Calculations on cubic Lu3S4 [I-43d, no. 220] with MACE-MPA-0 (machine-learned potential) yield a volume of 19.3 Å3/atom.
With BEEF-vdW, we obtain for orthorhombic TiCo [Pnma, no. 62] a theoretical energy band gap of 0.00 eV. Experiment gives TiCo (Pm-3m) a band gap of 0 eV (a metal, no gap).
Calculations on CaMoO3 [I4/mcm] with HSE06 (remark: doubtful: it includes the strain energy of another functional's geometry) yield a formation energy from the elements of -2.33 eV/atom. Measurements on CaMoO3 (Pnma) find a formation enthalpy of -299.4 kcal/mol (298 K).
Calculations on triclinic gallium(III) chloride [P-1, no. 2] (at 2 GPa) with rev-vdW-DF2 yield a photon energy at which the absorption coefficient reaches 10 μm⁻¹ of 4.363 eV, a R(589 nm) of 11.82 %, a n at 589 nm of 2.048, an extinction coefficient at 589 nm of 0.000, a n at 193 nm of 2.611 and an extinction coefficient at 193 nm of 0.524.
Calculations on rhombohedral Zr4CrN5 [R-3m, no. 166] with PBEsol yield a volume of 11.1 Å3/atom.
Calculations on tetragonal Sr2Au4AgSn3 [P-4m2, no. 115] with PBEsol+SOC yield a theoretical energy band gap of 0.00 eV.
With r2SCAN+D3(BJ), we obtain for tetragonal SrCuOF [P4/nmm, no. 129] a volume of 13.3 Å3/atom.
With PET-OMat-S (machine-learned potential), we obtain for orthorhombic TaFe2B4 [Immm, no. 71] a polycrystalline shear modulus in the Voigt-Reuss-Hill approximation of 180.0 GPa, a Hill-averaged Young's modulus of 439.3 GPa, a Poisson's ratio (Voigt–Reuss–Hill average) of 0.220, a longitudinal sound velocity v_l (polycrystalline) of 7.353 km/s, a S-wave velocity of the polycrystalline material of 4.404 km/s and an elastic Debye temperature θ_D of 708.5 K.
With SevenNet-l3i5 (machine-learned potential), we obtain for orthorhombic Mn2Pd3Ni3 [Pmmm, no. 47] a volume of 13.1 Å3/atom.
Calculations on trigonal Nb4W5 [P-3m1, no. 164] with PET-OMAD-S (machine-learned potential) yield a min. optical phonon freq. at Γ (imag. as negative) of 95.93 1/cm.
With PBEsol, we obtain for tetragonal MgAg2ZrSe4 [I-4, no. 82] an elastic Debye temperature θ_D of 147.7 K.
With PET-OMat-S (machine-learned potential), we obtain for tetragonal LuPt5As [P4/mmm, no. 123] an incompressibility of 178 GPa.
Calculations on tetragonal Zr2Nb2AlGa [I4mm, no. 107] with r2SCAN yield a DOS near E_F (about ±0.4 eV) of 0.817 states/eV per atom and an energy relative to the P4/nmm ordering of 1.771 meV per atom.
With HSE06+D3, we obtain for C10H8N6 [P21] (at 1.5 GPa) a theoretical minimum direct energy gap of 4.949 eV.
Calculations on cubic TiRhCoCd [F-43m, no. 216] with PBEsol yield a DOS near E_F (about ±0.2 eV) of 0.295 states/eV per atom, a Fermi-surface average of v_F of 3.400 10⁵ m/s, a polycrystalline shear modulus in the Voigt-Reuss-Hill approximation of 61.31 GPa, a Hill-averaged Young's modulus of 166.0 GPa, an elastic stiffness c11 of 248.9 GPa and an elastic stiffness c12 of 159.8 GPa.
Calculations on cubic tungsten carbide [Fm-3m, no. 225] (on the lattice of TaC) with PBEsol yield a theoretical energy band gap of 0.00 eV. In the lab, unstrained WC (cubic, Fm-3m) shows a band gap of 0 eV (a metal, no gap).
With evGW0@r2SCAN, we obtain for rhombohedral MgSc2SiS6 [R-3, no. 148] a theoretical minimum direct energy gap of 3.031 eV.
With PBEsol, we obtain for triclinic Cd2SnPbAs2Sb2 [P1, no. 1] a volume of 31.5 Å3/atom.
With PBEsol, we obtain for DyCuPb [F-43m] a net magnetic moment μ of 1.62 Bohr magnetons per atom.
Calculations on cubic NaBaHgBi [F-43m, no. 216] with WC (remark: doubtful: it includes the strain energy of another functional's geometry) yield a formation energy from the elements of -0.64 eV/atom.
Calculations on tetragonal HfPd [P4/nmm, no. 129] with HSE06 yield an elastic stiffness c13 of 111.5 GPa, an elastic stiffness c33 of 202.7 GPa, an elastic stiffness c44 of 77.25 GPa, a Poisson's ratio (Voigt–Reuss–Hill average) of 0.312, a longitudinal sound velocity v_l (polycrystalline) of 4.168 km/s and a S-wave velocity of the polycrystalline material of 2.178 km/s.
With r2SCAN, we obtain for monoclinic Co2Hf3Si4 [C2/m, no. 12] a DOS near E_F (about ±0.2 eV) of 0.526 states/eV per atom.
With PBEsol+DMFT, we obtain for trigonal Ti2SiCrC4 [P3m1, no. 156] (on the lattice of Ti2SiMoC4) a maximum long-time d-shell magnetic moment in the paramagnetic phase of 1.917 μB and a largest instantaneous d-shell magnetic moment of 2.519 μB.
With SevenNet-0 (machine-learned potential), we obtain for monoclinic In2GaAs3 [C2/m, no. 12] (-1% biaxial strain in the (001) plane) (remark: doubtful: this method may have relaxed the cell to another structure than the given one) a volume of 23.2 Å3/atom.